LiRaPo₂ (P4/nmm) by r2SCAN+rVV10 => real dielectric function ε1(633 nm) 2.7, imaginary part of the dielectric function at 633 nm 0.85
C₆H₂ClN₃O₆ (P2₁/c) by r2SCAN+rVV10 => number of electrons in occupied 2p states per C atom 2.6, carbon 2p band centre (filled states only, valence band top at zero) -4.69 eV, number of electrons in occupied 1s states per H atom 0.7, hydrogen 1s band centre (filled states only, valence band top at zero) -5.69 eV, number of electrons in occupied 2p states per O atom 4.3, oxygen 2p band centre (filled states only, valence band top at zero) -2.80 eV
Y6ZnTe5 (C2/m) by r2SCAN+rVV10 => number of electrons in occupied 4d states per Y atom 2.2, Y 4d-band center vs. EF (occupied states) -2.79 eV, number of electrons in occupied 3d states per Zn atom 9.9, Zn 3d-band center vs. EF (occupied states) -7.08 eV, number of electrons in occupied 5s states per Te atom 1.6, Te 5s-band center vs. EF (occupied states) -12.65 eV
K₂Ag₂GeS₄ (Fddd) by r2SCAN => number of electrons in occupied 4p states per Ge atom 2.2, number of electrons in occupied 3p states per S atom 4.9, sulfur 3p band centre (filled states only, valence band top at zero) -2.29 eV
MnNpBr₅ (C2/c) by r2SCAN+U => heat of formation -1.58 eV per atom
Rb₃Pr₂SmSe₆ (C2/m) by r2SCAN+rVV10 => heat of formation -2.02 eV per atom
La₂SnTe₄ (C2/m) by r2SCAN+rVV10 => number of electrons in occupied 5s states per Te atom 1.7, tellurium 5s band centre (filled states only, valence band top at zero) -10.45 eV, number of electrons in occupied 5p states per Te atom 4.5, tellurium 5p band centre (filled states only, valence band top at zero) -1.92 eV
Li₂Ba₂BiP (P6̄m2) by r2SCAN shifted to the HSE06 gap + SOC => ordinary refractive index at 589 nm 3.48, c-axis refractive index at 589 nm 3.97